Simulation summary

crystal & case & theory & remark & ¹⁷O QCC (C_Q) [MHz] & η$_Q$ \\
\hline
amorphous InGaZnO4 of low density (5.53 g/cm³) & O atom (bonded to 1 In, 2 Ga and 1 Zn; to 1 In, 1 Ga and 1 Zn without the defect; 3.44 Å from the defect) at interstitial H (charge -1; as a hydroxyl; nearest metals In at 2.6 Å, Ga at 2.6 Å, Ga at 3.1 Å, In at 3.3 Å and Ga at 3.4 Å) & r2SCAN meta-GGA & such values missed their lab check; a learned potential made the glass; metals trap two of the electrons, and in HSE06 such forms are almost never as stable as charge +1 & 2.56 & 0.76 \\